## SrLa2Si2S2 (R-3m)
r2SCAN results
ρ: 4.70 g/cm^3
energy relative to competing phases: -22 meV/atom
cohesive energy E_c: 5.28 eV/atom
total DOS at the Fermi energy: 0.25 per eV per atom

## MgBi2 (I4/mmm)
optB86b-vdW results
ρ: 8.65 g/cm^3
total DOS at the Fermi energy: 0.483 per eV per atom

## HgGa4As4Te (P1)
r2SCAN+rVV10 results
ρ: 6.11 g/cm^3
energy relative to competing phases: 52 meV/atom
cohesive energy E_c: 3.09 eV/atom

## MgAgAu14 (P4/mmm)
r2SCAN+rVV10 results
ρ: 17.49 g/cm^3
energy relative to competing phases: 3 meV/atom
cohesive energy E_c: 3.76 eV/atom
total DOS at the Fermi energy: 0.26 per eV per atom

## LiRuPdSb (P4/nmm)
r2SCAN results
ρ: 9.30 g/cm^3
cohesive energy E_c: 4.05 eV/atom
total DOS at the Fermi energy: 0.232 per eV per atom

## ZnAlAsSe (R3m)
r2SCAN+rVV10 results
ρ: 4.53 g/cm^3
energy relative to competing phases: 1 meV/atom
cohesive energy E_c: 3.51 eV/atom

## Ti2O3 (C2/c)
r2SCAN+U results
ρ: 4.39 g/cm^3
measured: Ti2O3 (corundum type, R-3c): density 4486 kg/m³

## PdBi2 (Fm-3m)
PBEsol results
ρ: 11.35 g/cm^3
energy relative to competing phases: -46 meV/atom
total DOS at the Fermi energy: 0.36 per eV per atom
measured: PdBi2 (α, C2/m): density 11.65 g/cm³ (X-ray density)

## Cu3Al (C2/m)
r2SCAN results
ρ: 7.50 g/cm^3
energy relative to competing phases: -2 meV/atom
cohesive energy E_c: 4.02 eV/atom
total DOS at the Fermi energy: 0.29 per eV per atom

## BaTaN2 (P4/nmm)
r2SCAN results
ρ: 8.34 g/cm^3
energy relative to competing phases: 151 meV/atom
cohesive energy E_c: 6.07 eV/atom
total DOS at the Fermi energy: 0.45 per eV per atom

## 4H-AlN (P63mc)
r2SCAN results
ρ: 3.27 g/cm^3
energy relative to competing phases: 13 meV/atom
cohesive energy E_c: 5.81 eV/atom
measured: AlN (phase not stated): density 3.26 g/cm³ (298 K, hexagonal); AlN (wurtzite, P63mc): cohesive energy 5.835 eV per atom

## La3RuN5 (P4/ncc)
r2SCAN+rVV10 results
ρ: 7.03 g/cm^3
energy relative to competing phases: 74 meV/atom
total DOS at the Fermi energy: 0.05 per eV per atom